DFT results

Fe2As2O7 (space group C2/m) by GGA-PBEsol -> DOS near EF (about ±0.4 eV) 0.488 states/eV per atom, spin polarization near EF -96.53 %, largest local spin magnetic moment μ_spin 3.529 μ_B
half-Heusler ZrRuSb by LDA -> DOS near EF (about ±0.4 eV) 1.095 states/eV per atom
Zr2AlC (space group R3m) by GGA-PBEsol -> DOS near EF (about ±0.4 eV) 0.488 states/eV per atom
Hf2Mo3VC6 (space group P3m1), with the lattice vectors of Hf2Ta3VC6 by AM05 -> DOS near EF (about ±0.4 eV) 0.481 states/eV per atom
Y6Co4NiPd (space group I4/mmm), uniaxial strain ε = +1.2% along [100] by HSE -> DOS near EF (about ±0.4 eV) 0.448 states/eV per atom, spin polarization near EF 15.31 %, largest local spin magnetic moment μ_spin 1.599 μ_B, elastic strain energy 1.186 meV/atom, tension-positive uniaxial stress 1.427 GPa
Ca2N2S (space group C2/c) by OFR2 -> DOS near EF (about ±0.4 eV) 0.525 states/eV per atom
Ta3AlC2 (space group P6_3/mmc) by optB88-vdW -> DOS near EF (about ±0.4 eV) 0.196 states/eV per atom
Ca3FeNb2O9 (space group P-3m1) by GGA-PBEsol (remark: doubtful) -> DOS near EF (about ±0.4 eV) 0.160 states/eV per atom, spin polarization near EF -86.22 %, largest local spin magnetic moment μ_spin 3.567 μ_B